At the DFT (r2SCAN) level, the VB/AlAs(001) metal-semiconductor junction shows a specific interfacial energy of 2.68 J/m2.
According to DFT (r2SCAN), the Pt2Si/GaN(000-1) metal-semiconductor junction has a specific interfacial energy of 1.43 J/m2.
At the DFT (r2SCAN) level, the NbCr2/ZnO(0001) metal-semiconductor junction shows a specific interfacial energy of -0.77 J/m2.
According to DFT (r2SCAN), the Zr3In/Si(110) metal-semiconductor junction has a specific interfacial energy of -0.34 J/m2.
At the DFT (r2SCAN) level, the ZrAg/β-Ga2O3(100) metal-semiconductor junction shows a specific interfacial energy of -2.29 J/m2.
According to DFT (r2SCAN), the Nb3Os/Si(111) metal-semiconductor junction has a specific interfacial energy of 0.03 J/m2.
At the DFT (r2SCAN) level, the BaSi/Si(100) metal-semiconductor junction, with interfacial P shows a specific interfacial energy of 0.08 J/m2.
According to DFT (r2SCAN), the Rh2Ge/InAs(110) metal-semiconductor junction has a specific interfacial energy of 0.83 J/m2.
According to DFT (r2SCAN), NbSi2 on AlN(0001) has a specific interfacial energy of 2.80 J/m2.
According to DFT (r2SCAN), the MgGa2/InAs(100) metal-semiconductor junction has a specific interfacial energy of 0.11 J/m2.
According to DFT (r2SCAN), the Ga/GaP(100) metal-semiconductor junction has a specific interfacial energy of 0.77 J/m2.
According to DFT (r2SCAN), the ErAs/Cd2SeTe(001) metal-semiconductor junction has a specific interfacial energy of -0.29 J/m2.
At the DFT (r2SCAN) level, the Y3Si5/Si(100) metal-semiconductor junction, with interfacial Mg shows a specific interfacial energy of 1.01 J/m2.
According to DFT (r2SCAN), the Y/AlSb(110) metal-semiconductor junction has a specific interfacial energy of -1.78 J/m2.
At the DFT (r2SCAN) level, VCoSi on SiGe(110) shows a specific interfacial energy of 1.36 J/m2.
According to DFT (r2SCAN), the Ni3Ge/c-BN(110) metal-semiconductor junction has a specific interfacial energy of 3.72 J/m2.
At the DFT (r2SCAN) level, the YIr/c-BN(001) metal-semiconductor junction shows a specific interfacial energy of 2.67 J/m2.
At the DFT (r2SCAN) level, ZrC on 4H-SiC(000-1) shows a specific interfacial energy of 1.85 J/m2.
At the DFT (r2SCAN) level, PtSn4 on GaAs(001) shows a specific interfacial energy of 0.65 J/m2.
At the DFT (r2SCAN) level, ErSb on β-Ga2O3(-201) shows a specific interfacial energy of -2.99 J/m2.
According to DFT (r2SCAN), the Ti5Si3/InP(110) metal-semiconductor junction has a specific interfacial energy of 0.36 J/m2.
At the DFT (r2SCAN) level, Ta2Co on β-Ga2O3(010) shows a specific interfacial energy of 0.79 J/m2.
At the DFT (r2SCAN) level, the Zr3Ga2/CdSe(10-10) metal-semiconductor junction shows a specific interfacial energy of -0.50 J/m2.
At the DFT (r2SCAN) level, the VNi2/InP(100) metal-semiconductor junction shows a specific interfacial energy of 0.16 J/m2.
At the DFT (r2SCAN) level, the Pd2Si/CdTe(001) metal-semiconductor junction shows a specific interfacial energy of 0.88 J/m2.
At the DFT (r2SCAN) level, the Ti3Sb/6H-SiC(000-1) metal-semiconductor junction shows a specific interfacial energy of 0.94 J/m2.
At the DFT (r2SCAN) level, Ti3Rh5 on ZnO(0001) shows a specific interfacial energy of -0.67 J/m2.
According to DFT (r2SCAN), the ZrMo2/AlGaN2(10-10) metal-semiconductor junction has a specific interfacial energy of 0.32 J/m2.
At the DFT (r2SCAN) level, the RhGa/GaN(0001) metal-semiconductor junction shows a specific interfacial energy of 1.91 J/m2.
At the DFT (r2SCAN) level, the Sb/BeTe(001) metal-semiconductor junction shows a specific interfacial energy of 0.71 J/m2.
At the DFT (r2SCAN) level, the Ru2Si/Si(110) metal-semiconductor junction, with interfacial Ge shows a specific interfacial energy of -0.15 J/m2.
At the DFT (r2SCAN) level, the ScB12/AlGaN2(10-10) metal-semiconductor junction shows a specific interfacial energy of 1.79 J/m2.